DFT results

MgHfAgZn (F-43m) | DFT (PBEsol) | theoretical E_g: 0.0 eV
V2Pt3Zn (P4/mmm), (110) surface, 7.7 Å film | SOGGA | theoretical E_g: 0.0 eV
BaSiF6 (Fm-3m), (110) surface, slab thickness = 12.1 Å | HISS+SOC | theoretical E_g: 8.0 eV
CoAgAl2 (Cmme) | r²SCAN+rVV10 | theoretical E_g: 0.0 eV
Sc3RuPd2 (P4/mmm), (110) surface, slab thickness = 9.1 Å | AM05 | theoretical E_g: 0.0 eV
HfRuPdGa (I-4m2), (100) surface, 4.2 Å film | HSE06 hybrid DFT | theoretical E_g: 0.0 eV
Pd2GeO6 (C2/m), sheet, 1 layer | r²SCAN+D3(BJ)-ATM | theoretical E_g: 1.9 eV
InAl2N3 (Cc), (010) surface, slab thickness = 4.9 Å | GW (G₀W₀@r²SCAN) | theoretical E_g: 2.6 eV
Rb3Na2AuSb2 (R-3m), (10-10) surface, slab thickness = 8.3 Å | HSE06 hybrid DFT | theoretical E_g: 0.0 eV
PtPd3 (P-6m2) | HSEsol | theoretical E_g: 0.0 eV
Zr2O (P42/mnm) | vdW-DF3-opt2 | theoretical E_g: 0.0 eV
MgTaRh2 (P4/mmm), (110) surface, slab thickness = 4.3 Å | HSE06 hybrid DFT | theoretical E_g: 0.0 eV
ordered Cd0.5Hg0.5S (P4/mmm) | r²SCAN+rVV10 | theoretical E_g: 0.0 eV
VWSn (I4/mmm), (101) surface, 12.5 Å film | HISS | theoretical E_g: 0.0 eV
BaSrNiF6 (P3m1) | DD-PBE0 | theoretical E_g: 9.6 eV
Sr2NiGe2 (C2/m), (010) surface, 6.4 Å film | DFT (PBEsol) | theoretical E_g: 0.0 eV
Nb4W3, slab model of the (0001) surface, roughly 13 Å in thickness, a {111} face of the cubic parent, outermost tungsten substituted with chromium | mBEEF | theoretical E_g: 0.0 eV
ThRhSb (F-43m) | HSE06 hybrid DFT | theoretical E_g: 1.2 eV
Cr2Mn (P-3m1), (0001) surface, slab thickness = 12.2 Å | HISS (remark: doubtful) | theoretical E_g: 0.0 eV
LaBiO2Br2 (P4mm) | HSE06 hybrid DFT | theoretical E_g: 3.1 eV
ordered Ba0.5Sr0.25Ca0.25 (F-43m), (110) surface, slab thickness = 9.9 Å | HSE06 hybrid DFT | theoretical E_g: 0.0 eV
Sc12Ir2TeSe3 (P-6) | DFT (PBEsol) | theoretical E_g: 0.0 eV
Ca3YHf2As6 (C2/m) | HSE06 hybrid DFT | theoretical E_g: 0.0 eV
MoRh5Ga4 (P4/mmm), (101) surface, slab thickness = 11.3 Å | HSE06 hybrid DFT | theoretical E_g: 0.0 eV